Computed values

An O atom (bonded to 2 In and 1 Ga; 3.53 Å from the defect) at interstitial H (charge +1; as a hydroxyl; nearest metals Ga at 2.4 Å, In at 2.6 Å, Zn at 3.2 Å, Zn at 3.4 Å and Ga at 3.8 Å) in a-InGaZnO4 at a low density of 5.24 g/cm³ was studied in LAK on r2SCAN geometries (remark: such values missed their lab check; a learned potential made the glass; the structure isn't a minimum in HSE06), where its nuclear quadrupole coupling constant C_Q of ¹⁷O equals 4.18 MHz.